| Formula | Space group | Functional | Remark | Highest zone-center phonon frequency [cm⁻¹] |
|---|---|---|---|---|
| PdNiSi2 | P2_1/m, monoclinic | GGA-PBE | without LO-TO splitting | 380 |
| Zn3STe2 | Cm, monoclinic | Stillinger-Weber (force field) | without LO-TO splitting | 417 |
| InAl2N2P | P3m1, trigonal | PET-MAD-S 1.6 (machine-learned potential) | without LO-TO splitting | 730 |
| NbW4 | Fmmm | MACE-MPA-0 (machine-learned potential) | without LO-TO splitting | 220 |
| YScAl2N4 | R-3m, rhombohedral | MACE-MPA-0+D3(BJ) (machine-learned potential) | without LO-TO splitting | 689 |
| In4GaSb5 | Imm2, orthorhombic | GGA-PBEsol | without LO-TO splitting | 204 |
| Li2NbBiO6 | R-3 | MACE-MPA-0+D3(BJ) (machine-learned potential) | without LO-TO splitting | 730 |
| Cd2Hg2ZnTe5 | R3m, rhombohedral | PET-OMAD-S (machine-learned potential) | without LO-TO splitting | 181 |
| CdHgSeTe | P3m1, trigonal | SevenNet-0 (machine-learned potential) | without LO-TO splitting | 155 |
| In3Ga2As3Sb2 | R3m | PET-OMat-S+D3(BJ) (machine-learned potential) | without LO-TO splitting | 247 |
| VCoSi | F-43m | MACE-MPA-0 (machine-learned potential) | without LO-TO splitting | 333 |
| In2Ga2SSe3 | Cm, monoclinic | PET-OMat-S+D3(BJ) (machine-learned potential) | without LO-TO splitting | 286 |